## a shorted capacitor of wurtzite AlN (0001) between Ta-ended TaC(111) electrodes, 8 cation planes thick, rock-salt TaC strained to fit the film, abrupt single-domain model, at the interface that the polarization points away from
r2SCAN+rVV10 results
remark: not checked against measurements
areal density of contacts between nitrogen in the film and tantalum in the electrode: 12.0 per nm²
min. contact length (film N to electrode Ta): 2.13 Å
average N(film)–Ta(electrode) contact distance: 2.13 Å
areal density of contacts between aluminum in the film and tantalum in the electrode: 36.0 per nm²
min. contact length (film Al to electrode Ta): 3.22 Å
average Al(film)–Ta(electrode) contact distance: 3.22 Å